Mo1 S9 W2 (Cmmm, no. 65) by GFN1-xTB (tight binding) => average volume per atom 27.5 Å^3/atom